{"compound": "La5Ga2Si", "space_group": "I4/mcm", "method": "r2SCAN", "⟨V_Bader⟩(La) [Å³]": 27.4, "⟨V_Bader⟩(Ga) [Å³]": 30.4, "⟨V_Bader⟩(Si) [Å³]": 35.9}
{"compound": "CrFeIr2", "space_group": "P4/mmm", "method": "r2SCAN", "⟨V_Bader⟩(Cr) [Å³]": 9.6, "⟨V_Bader⟩(Fe) [Å³]": 9.4, "⟨V_Bader⟩(Ir) [Å³]": 17.4}
{"compound": "Fe2ScCl8", "space_group": "Cm", "method": "r2SCAN+U+rVV10", "⟨V_Bader⟩(Fe) [Å³]": 12.2, "⟨V_Bader⟩(Sc) [Å³]": 9.7, "⟨V_Bader⟩(Cl) [Å³]": 31.2}
{"compound": "Sr3Al2P4", "space_group": "C2/c", "method": "r2SCAN", "⟨V_Bader⟩(Sr) [Å³]": 19.8, "⟨V_Bader⟩(Al) [Å³]": 6.6, "⟨V_Bader⟩(P) [Å³]": 38.0}
{"compound": "AgZn2WO6", "space_group": "C2/m", "method": "r2SCAN", "⟨V_Bader⟩(Ag) [Å³]": 17.2, "⟨V_Bader⟩(Zn) [Å³]": 9.9, "⟨V_Bader⟩(W) [Å³]": 8.6, "⟨V_Bader⟩(O) [Å³]": 12.6}
{"compound": "Hf4SiC2", "space_group": "Cmcm", "method": "r2SCAN", "⟨V_Bader⟩(Hf) [Å³]": 13.8, "⟨V_Bader⟩(Si) [Å³]": 23.7, "⟨V_Bader⟩(C) [Å³]": 14.5}
{"compound": "C13H10BrN5O8", "space_group": "P1", "method": "r2SCAN+rVV10", "⟨V_Bader⟩(C) [Å³]": 9.0, "⟨V_Bader⟩(H) [Å³]": 5.2, "⟨V_Bader⟩(O) [Å³]": 16.2, "⟨V_Bader⟩(N) [Å³]": 9.1, "⟨V_Bader⟩(Br) [Å³]": 33.5}
{"compound": "MnZn6Al", "space_group": "P4/mmm", "method": "r2SCAN", "⟨V_Bader⟩(Mn) [Å³]": 13.0, "⟨V_Bader⟩(Zn) [Å³]": 15.0, "⟨V_Bader⟩(Al) [Å³]": 11.9}
{"compound": "Sr2SnO4", "space_group": "P4_2/ncm", "method": "r2SCAN", "⟨V_Bader⟩(Sr) [Å³]": 17.1, "⟨V_Bader⟩(Sn) [Å³]": 9.4, "⟨V_Bader⟩(O) [Å³]": 15.1}
{"compound": "CsBaF3", "space_group": "C2/c", "method": "r2SCAN", "⟨V_Bader⟩(Cs) [Å³]": 38.5, "⟨V_Bader⟩(Ba) [Å³]": 25.5, "⟨V_Bader⟩(F) [Å³]": 19.6}
{"compound": "CsTe3Se", "space_group": "P-1", "method": "r2SCAN+rVV10", "⟨V_Bader⟩(Cs) [Å³]": 38.9, "⟨V_Bader⟩(Te) [Å³]": 40.6, "⟨V_Bader⟩(Se) [Å³]": 34.6}
{"compound": "TiV5Mo6", "space_group": "Immm", "method": "r2SCAN", "⟨V_Bader⟩(Ti) [Å³]": 9.9, "⟨V_Bader⟩(V) [Å³]": 10.9, "⟨V_Bader⟩(Mo) [Å³]": 18.2}
{"compound": "HfZrTiNi2Pd2As4", "space_group": "Pm", "method": "r2SCAN", "⟨V_Bader⟩(Hf) [Å³]": 13.6, "⟨V_Bader⟩(Zr) [Å³]": 13.7, "⟨V_Bader⟩(Ti) [Å³]": 10.3, "⟨V_Bader⟩(Ni) [Å³]": 13.2, "⟨V_Bader⟩(Pd) [Å³]": 17.6, "⟨V_Bader⟩(As) [Å³]": 20.4}
{"compound": "CsRbGeOSeS", "space_group": "C2/m", "method": "r2SCAN+rVV10", "⟨V_Bader⟩(Cs) [Å³]": 38.9, "⟨V_Bader⟩(Rb) [Å³]": 30.8, "⟨V_Bader⟩(Ge) [Å³]": 12.1, "⟨V_Bader⟩(O) [Å³]": 19.1, "⟨V_Bader⟩(Se) [Å³]": 45.1, "⟨V_Bader⟩(S) [Å³]": 37.2}
{"compound": "Ag2NiGaF7", "space_group": "Imma", "method": "r2SCAN+U", "⟨V_Bader⟩(Ag) [Å³]": 19.4, "⟨V_Bader⟩(Ni) [Å³]": 8.6, "⟨V_Bader⟩(Ga) [Å³]": 6.4, "⟨V_Bader⟩(F) [Å³]": 12.7}
{"compound": "NaSr3Y(PO4)3F", "space_group": "P-3", "method": "r2SCAN", "⟨V_Bader⟩(Na) [Å³]": 8.9, "⟨V_Bader⟩(Sr) [Å³]": 16.7, "⟨V_Bader⟩(Y) [Å³]": 12.1, "⟨V_Bader⟩(P) [Å³]": 2.8, "⟨V_Bader⟩(O) [Å³]": 15.3, "⟨V_Bader⟩(F) [Å³]": 17.1}
{"compound": "PtSiBi", "space_group": "C2/m", "method": "r2SCAN", "⟨V_Bader⟩(Pt) [Å³]": 25.1, "⟨V_Bader⟩(Si) [Å³]": 12.8, "⟨V_Bader⟩(Bi) [Å³]": 26.4}
{"compound": "Ag2Zn", "space_group": "I4/mmm", "method": "r2SCAN", "⟨V_Bader⟩(Ag) [Å³]": 17.6, "⟨V_Bader⟩(Zn) [Å³]": 13.0}
{"compound": "Nb3Mn8Ir", "space_group": "P3m1", "method": "r2SCAN", "⟨V_Bader⟩(Nb) [Å³]": 15.6, "⟨V_Bader⟩(Mn) [Å³]": 12.8, "⟨V_Bader⟩(Ir) [Å³]": 21.9}
{"compound": "YSc2Zr2", "space_group": "P4/mbm", "method": "r2SCAN", "⟨V_Bader⟩(Y) [Å³]": 21.6, "⟨V_Bader⟩(Sc) [Å³]": 16.3, "⟨V_Bader⟩(Zr) [Å³]": 37.5}
{"compound": "Zr2Ni3Si", "space_group": "P6_3/mmc", "method": "r2SCAN", "⟨V_Bader⟩(Zr) [Å³]": 13.6, "⟨V_Bader⟩(Ni) [Å³]": 13.9, "⟨V_Bader⟩(Si) [Å³]": 15.1}
{"compound": "Sc2FePd", "space_group": "P4/mmm", "method": "r2SCAN", "⟨V_Bader⟩(Sc) [Å³]": 11.1, "⟨V_Bader⟩(Fe) [Å³]": 21.6, "⟨V_Bader⟩(Pd) [Å³]": 24.4}
{"compound": "Ba2CaOsN4", "space_group": "Pmmn", "method": "r2SCAN", "⟨V_Bader⟩(Ba) [Å³]": 26.0, "⟨V_Bader⟩(Ca) [Å³]": 14.4, "⟨V_Bader⟩(Os) [Å³]": 16.3, "⟨V_Bader⟩(N) [Å³]": 17.3}
{"compound": "C10H6CdN12", "space_group": "I41/amd", "method": "r2SCAN+rVV10", "⟨V_Bader⟩(Cd) [Å³]": 15.2, "⟨V_Bader⟩(C) [Å³]": 8.8, "⟨V_Bader⟩(N) [Å³]": 14.0, "⟨V_Bader⟩(H) [Å³]": 6.4}
{"compound": "MgPd6As2", "space_group": "C2/m", "method": "r2SCAN", "⟨V_Bader⟩(Mg) [Å³]": 5.4, "⟨V_Bader⟩(Pd) [Å³]": 17.1, "⟨V_Bader⟩(As) [Å³]": 15.6}
{"compound": "CaPdPt", "space_group": "Imma", "method": "r2SCAN", "⟨V_Bader⟩(Ca) [Å³]": 13.2, "⟨V_Bader⟩(Pd) [Å³]": 19.9, "⟨V_Bader⟩(Pt) [Å³]": 23.0}
{"compound": "CaRuRhB2", "space_group": "I-4m2", "method": "r2SCAN", "⟨V_Bader⟩(Ca) [Å³]": 13.9, "⟨V_Bader⟩(Ru) [Å³]": 19.3, "⟨V_Bader⟩(Rh) [Å³]": 19.0, "⟨V_Bader⟩(B) [Å³]": 12.0}
{"compound": "CoVTe4", "space_group": "Pmn21", "method": "r2SCAN+rVV10", "⟨V_Bader⟩(Co) [Å³]": 12.1, "⟨V_Bader⟩(V) [Å³]": 11.1, "⟨V_Bader⟩(Te) [Å³]": 30.9}
{"compound": "BaLu2O4", "space_group": "Pnma", "method": "r2SCAN", "⟨V_Bader⟩(Ba) [Å³]": 21.7, "⟨V_Bader⟩(Lu) [Å³]": 12.0, "⟨V_Bader⟩(O) [Å³]": 14.5}
{"compound": "Y2PdAu", "space_group": "P4/mmm", "method": "r2SCAN", "⟨V_Bader⟩(Y) [Å³]": 15.6, "⟨V_Bader⟩(Pd) [Å³]": 27.9, "⟨V_Bader⟩(Au) [Å³]": 30.0}
{"compound": "BaScPd2Ga2", "space_group": "P-3m1", "method": "r2SCAN", "⟨V_Bader⟩(Ba) [Å³]": 29.1, "⟨V_Bader⟩(Sc) [Å³]": 11.2, "⟨V_Bader⟩(Pd) [Å³]": 25.9, "⟨V_Bader⟩(Ga) [Å³]": 20.5}
{"compound": "Sc2AuAl", "space_group": "Amm2", "method": "r2SCAN", "⟨V_Bader⟩(Sc) [Å³]": 12.4, "⟨V_Bader⟩(Au) [Å³]": 32.5, "⟨V_Bader⟩(Al) [Å³]": 23.1}